Computed values

formula  system  functional  remark  relative energy (polar Pca2_1 phase = 0) [meV per formula unit]
terbium-doped Hf0.5Zr0.5O2, antipolar orthorhombic phase (Pbca), 12.5% of cation sites doped, 3.12% of oxygen sites vacant as compensation  zero stress, one Hf14Zr14Tb4O62 special quasirandom structure (SQS)  HSE06 on r2SCAN+rVV10 geometries  not checked against measurements  1.4
(Al,Mo)-codoped Hf0.5Zr0.5O2 in the non-polar Pbcn phase, with Al on 12.5% and Mo on 6.25% of cation sites  zero stress, one Hf13Zr13Al4Mo2O64 special quasirandom structure (SQS)  r2SCAN  not checked against measurements  -23.7
antipolar orthorhombic (Pbca) HfO2 co-doped with 12.5 cat.% Y and 6.25 cat.% Mo  zero stress, one Hf26Y4Mo2O64 special quasirandom structure (SQS)  HSE06 on r2SCAN+rVV10 geometries  not checked against measurements  2.1
tetragonal HfO2:Ca,W (P42/nmc, 6.25% Ca and 6.25% W relative to all cations)  zero stress, one Hf28Ca2W2O64 special quasirandom structure (SQS)  PBEsol  the same calculation in r2SCAN+rVV10 missed its lab check; the tetragonal cell is distorted, and is tetragonal only on average  23.7